Relaxed structures from a DFT study of the gas-phase insertion Pt(CH3)2(CO)2 + SiHCl → Pt(SiHClCH3)(CH3)(CO)2

They can include metastable forms and fragments. Learned potentials proposed many of the starting structures.

A free molecule (4 C, 1 Cl, 7 H, 2 O, 1 Pt and 1 Si atoms, singlet), relaxed in ωB97X-D3(BJ):
16
pbc="F F F"
Pt 1.103 0.597 -0.073
C 0.852 -1.349 -0.828
H 1.799 -1.902 -0.716
H 0.623 -1.292 -1.906
H 0.072 -1.968 -0.36
C -2.3 -0.265 0.041
H -3.164 -0.604 0.633
H -2.548 0.713 -0.399
H -2.13 -0.979 -0.779
Si -0.791 -0.109 1.128
H -0.534 -1.374 1.861
Cl -1.357 1.225 2.643
C 2.675 0.806 -1.319
O 3.538 0.857 -2.048
C 1.092 2.319 0.799
O 1.069 3.325 1.322

The reactants' complex (4 C, 1 Cl, 7 H, 2 O, 1 Pt and 1 Si atoms, singlet), relaxed in ωB97X-D3(BJ):
16
pbc="F F F"
Pt 0.376 0.514 -0.452
C -1.602 -0.099 -0.229
H -1.714 -0.85 0.569
H -1.891 -0.574 -1.179
H -2.293 0.726 -0.008
C 0.705 -1.512 -0.832
H 0.179 -2.138 -0.097
H 0.29 -1.737 -1.828
H 1.767 -1.798 -0.825
C -0.228 2.384 -0.22
O -0.64 3.428 -0.085
C 2.305 0.84 -0.855
O 3.413 0.949 -1.048
Si 0.493 0.006 1.972
H -0.188 -1.33 2.2
Cl -0.973 1.192 2.916
